Computed values

| Crystal | System | Method | Remark | Result |
|---|---|---|---|---|
| Cu(111) under a methylated silica monolayer that faces it with 4 methyl groups per Si8O12 cell | as a model for low-κ dielectrics | r2SCAN+rVV10 | an idealized interface | minimum interatomic distance between Cu and C 3.27 Å; minimum interatomic distance between Cu and H 2.56 Å; minimum interatomic distance between Cu and O 5.15 Å; minimum interatomic distance between Cu and Si 4.97 Å; work function including the monolayer's own dipole 4.27 eV; Bader charge of the monolayer per cell -0.07 e |
| gaseous Cu(C5Me5)2 | - | PBE0-D3(BJ) | - | shortest Cu–C bond distance between the central atom and a ligand 2.037 Å; longest Cu–C distance from central atom to ligand 2.940 Å; q(Cu) of the central atom, IAO 1.03 e; atoms-in-molecules (AIM) charge of the central Cu atom 0.65 e |